Task: estimate the PBE result for Ca7Al [Fm-3m].
Answer: net magnetic moment μ 0.0 μ_B/atom

Task: estimate the r2SCAN result for Mn<sub>4</sub>CuSn<sub>2</sub>Sb<sub>2</sub> [P-6m2].
Answer: V/N 20 Å³ per atom